Simulation summary

Within r2SCAN, the (10-10) surface of Sc2CO [P-6m2] (remark: on the ScC side of (10−10), N next to Sc, H to C and Sc) is found to have a r2SCAN activation energy for dissociation of adsorbed NH3 of 0.30 eV and an ETS(NH3 dissociation, r²SCAN) of -0.8 eV.
Within r2SCAN, the (11-20) surface of Sc2NSe [R-3m] (remark: on (11−20), N next to Sc, H to N and Sc) is found to have a r2SCAN activation energy for dissociation of adsorbed NH3 of 0.36 eV and an ETS(NH3 dissociation, r²SCAN) of -0.82 eV.
Within r2SCAN, the (01-18) Th4Si3Bi surface [R-3m] (remark: on (01−18), N next to Th, H to Si and Th) is found to have a r2SCAN activation energy for dissociation of adsorbed NH3 of 0.97 eV, an ETS(NH3 dissociation, r²SCAN) of -0.13 eV and an E_ads(dissociated NH3, adjacent fragments, r2SCAN) of -0.95 eV.
Within r2SCAN, the (10-11) LiCa2Si3 surface [P6/mmm] (remark: on (10−11), N nearest to Ca, H to Si) is found to have a r2SCAN activation energy for dissociation of adsorbed NH3 of 0.64 eV and an ETS(NH3 dissociation, r²SCAN) of -0.38 eV.
Within r2SCAN, the (101) HfCu6Ga4Al2 surface [Immm] (remark: on the first side of (101), nearest to Cu and Hf) is found to have a r2SCAN activation energy for dissociation of adsorbed NH3 of 1.19 eV, an ETS(NH3 dissociation, r²SCAN) of -0.18 eV and an E_ads(dissociated NH3, adjacent fragments, r2SCAN) of -0.78 eV.
the (10-1) Fe3Al3Si2 surface [P1] was studied in r2SCAN (remark: on the first side of (10−1), N next to Al, H to Fe), where its r2SCAN activation energy for dissociation of adsorbed NH3 equals 0.98 eV and its ETS(NH3 dissociation, r²SCAN) equals -0.38 eV.
Within r2SCAN, the (110) TiWCo2Ge2 surface [I-42d] (remark: on (110), N next to Co and Ti, H to Co) is found to have a r2SCAN activation energy for dissociation of adsorbed NH3 of 0.56 eV and an ETS(NH3 dissociation, r²SCAN) of -0.95 eV.
Within r2SCAN, the (001) Sc5GaS4 surface [I4/m] (remark: on (001), N next to Sc, H to Ga and Sc) is found to have a r2SCAN activation energy for dissociation of adsorbed NH3 of 1.04 eV, a dissociative adsorption barrier of gas-phase NH3 (r2SCAN) of 0.09 eV, an E_ads(dissociated NH3, adjacent fragments, r2SCAN) of -0.69 eV and an ETS(NH3 dissociation, r²SCAN) of 0.09 eV.
Within r2SCAN, the (100) BaSrGe surface [Pnma] (remark: on (100), N next to Ba and Sr, H to Ba, Ge and Sr) is found to have a r2SCAN activation energy for dissociation of adsorbed NH3 of 0.65 eV and an ETS(NH3 dissociation, r²SCAN) of -0.03 eV.
Within r2SCAN, the (010) surface of HfCu6Ga2Al2Ge2 [Immm] (remark: on the HfGa2Ge2 side of (010), nearest to Ga and Hf) is found to have a r2SCAN activation energy for dissociation of adsorbed NH3 of 1.16 eV, an ETS(NH3 dissociation, r²SCAN) of -0.18 eV and an E_ads(dissociated NH3, adjacent fragments, r2SCAN) of -0.84 eV.
Within r2SCAN, the (111) surface of HfSi (hafnium monosilicide) [Cmcm] (remark: on (111), nearest to Hf and Si) is found to have a r2SCAN activation energy for dissociation of adsorbed NH3 of 1.07 eV, an ETS(NH3 dissociation, r²SCAN) of -0.02 eV and an E_ads(dissociated NH3, adjacent fragments, r2SCAN) of -0.79 eV.
The (0001) surface of Sr3Yb2As3 [P63/mcm] was studied in r2SCAN (remark: on (0001), N next to Yb, H to As, Sr and Yb), where its r2SCAN activation energy for dissociation of adsorbed NH3 equals 0.90 eV and its ETS(NH3 dissociation, r²SCAN) equals -0.02 eV.